CaGe(BO₃)₂ (R3̄), beryllium incorporated on the boron sublattice, in the growth limit that most favours this defect by r2SCAN with HSE06 band edges (remark: further charges may be stable) -> formation energy with Fermi level in mid gap 0.98 eV
PbSnTe₂ (R3m), lead self-interstitial, in the growth limit that most favours this defect by r2SCAN+rVV10 with HSE06 band edges (remark: further charges may be stable) -> formation energy with Fermi level in mid gap 1.30 eV
Mg₂InPN₄ (Pmn2₁), indium-on-nitrogen antisite, 4b position, fractional coordinates 0.21, 0.82, 0.1, equilibrated with the material's decomposition products by r2SCAN with HSE06 band edges (remark: further charges may be stable) -> formation energy with Fermi level in mid gap 5.94 eV
Sr₂TeF₂ (I4/mmm), tellurium-on-fluorine antisite, in the growth limit that most favours this defect by r2SCAN with HSE06 band edges -> formation energy with Fermi level in mid gap 3.45 eV
Bi3B5O12 (Pnma), Bi vacancy, site 4c at 0.04 0.25 0.19, in the growth that favours it most by r2SCAN+rVV10 with HSE06 band edges -> formation energy with Fermi level in mid gap 1.53 eV
PtS (P4₂/m), hydrogen interstitial, in the growth limit that most favours this defect by r2SCAN with HSE06 band edges -> formation energy with Fermi level in mid gap 0.68 eV
scheelite-type SrCrO₄, chromium vacancy, in the growth limit that most favours this defect by r2SCAN with HSE06 band edges -> formation energy with Fermi level in mid gap 3.94 eV
IrPS (P2₁3), phosphorus vacancy, in the growth limit that most favours this defect by r2SCAN with HSE06 band edges -> formation energy with Fermi level in mid gap 3.22 eV
SrSiO₃ (Pm3̄m), fluorine incorporated on the oxygen sublattice, in the growth limit that most favours this defect by r2SCAN with HSE06 band edges (remark: further charges may be stable) -> formation energy with Fermi level in mid gap -0.06 eV
SrAs2O6 (P-31m), C on O's site, in the growth that favours it most by r2SCAN with HSE06 band edges (remark: further charges may be stable) -> formation energy with Fermi level in mid gap 5.53 eV
ZrS₂ (P6₃mc), zirconium vacancy, in the growth limit that most favours this defect by r2SCAN+rVV10 with HSE06 band edges -> formation energy with Fermi level in mid gap 3.23 eV
ZrTiO₄ (P2/c), hydrogen interstitial, in the growth limit that most favours this defect by r2SCAN with HSE06 band edges -> formation energy with Fermi level in mid gap 0.33 eV
NaY(PO4)F (C2/m), F vacancy, in the growth that favours it most by r2SCAN with HSE06 band edges (remark: further charges may be stable) -> formation energy with Fermi level in mid gap 0.23 eV
kyawthuite (BiSbO₄), nitrogen incorporated on the oxygen sublattice, 8f (0.19, 0.46, 0.68), growth conditions giving the lowest defect formation energy by r2SCAN with HSE06 band edges -> formation energy with Fermi level in mid gap 3.22 eV
Li8Nb2O9 (P-1), interstitial Li, in the growth that favours it most by r2SCAN with HSE06 band edges (remark: further charges may be stable) -> formation energy with Fermi level in mid gap -0.43 eV
Ag₃TaS₄ (P4̄3m), silver self-interstitial, in the growth limit that most favours this defect by r2SCAN+rVV10 with HSE06 band edges (remark: further charges may be stable) -> formation energy with Fermi level in mid gap 1.19 eV
LaHPo (P-6m2), V on La's site, in the growth that favours it most by r2SCAN with HSE06 band edges -> formation energy with Fermi level in mid gap 2.88 eV
SrAlF₅ (P2₁/c), hydrogen interstitial, in the growth limit that most favours this defect by r2SCAN with HSE06 band edges -> formation energy with Fermi level in mid gap 1.35 eV
La₃AgSiSe₇ (P6₃), phosphorus incorporated on the silicon sublattice, in the growth limit that most favours this defect by r2SCAN with HSE06 band edges -> formation energy with Fermi level in mid gap 0.27 eV
orthorhombic Sb₂O₃ (Pccn), antimony vacancy, in the growth limit that most favours this defect by r2SCAN with HSE06 band edges -> formation energy with Fermi level in mid gap 1.42 eV
MgTiIrAl (F4̄3m), aluminum vacancy, in the growth limit that most favours this defect by r2SCAN with HSE06 band edges -> formation energy with Fermi level in mid gap 0.42 eV
MgCdSe₂ (P3m1), cadmium-on-selenium antisite, under growth conditions most conducive to the defect, on the 1a site at (0, 0, 0.63) by r2SCAN+rVV10 with HSE06 band edges -> formation energy with Fermi level in mid gap 1.60 eV
Cu₂CdSnTe₂S₂ (Fmm2), indium incorporated on the cadmium sublattice, in the growth limit that most favours this defect by r2SCAN+rVV10 with HSE06 band edges (remark: further charges may be stable) -> formation energy with Fermi level in mid gap 0.33 eV
CdPdF6 (R-3), Pd on Cd's site, in the growth that favours it most by r2SCAN with HSE06 band edges (remark: further charges may be stable) -> formation energy with Fermi level in mid gap -0.01 eV
tetragonal YNbO₄, hydrogen interstitial, in the growth limit that most favours this defect by r2SCAN with HSE06 band edges -> formation energy with Fermi level in mid gap 0.93 eV
beta-SnSe (Cmcm), selenium vacancy, in the growth limit that most favours this defect by r2SCAN+rVV10 with HSE06 band edges (remark: further charges may be stable; By its imaginary polar vibration the perfect crystal would distort at 0 K, and these numbers are for the undistorted form) -> formation energy with Fermi level in mid gap 1.27 eV
Ti₂Ni₂AlBi (I4̄2d), antimony incorporated on the bismuth sublattice, in the growth limit that most favours this defect by r2SCAN with HSE06 band edges (remark: Its formation energy is below zero at every Fermi level, so either the crystal takes up this defect in bulk, or a competing phase that would limit it isn't listed) -> formation energy with Fermi level in mid gap -0.24 eV
NbO(AsO₄) (P4/n), arsenic vacancy, in the growth limit that most favours this defect by r2SCAN with HSE06 band edges (remark: further charges may be stable) -> formation energy with Fermi level in mid gap 6.95 eV
AgZn3GaS5 (P1), interstitial H, in the growth that favours it most by r2SCAN with HSE06 band edges -> formation energy with Fermi level in mid gap 1.82 eV
ZnBeTe2 (Pmn21), Al on Zn's site, in the growth that favours it most by r2SCAN+rVV10 with HSE06 band edges -> formation energy with Fermi level in mid gap 0.59 eV
Y₂WO₆ (P2₁2₁2₁), chlorine incorporated on the oxygen sublattice, under growth conditions most conducive to the defect, on the 4a site at (0.18, 0.64, 0.82) by r2SCAN with HSE06 band edges -> formation energy with Fermi level in mid gap 0.18 eV
AgMgGaF6 (P-31c), interstitial H, in the growth that favours it most by r2SCAN with HSE06 band edges -> formation energy with Fermi level in mid gap 1.74 eV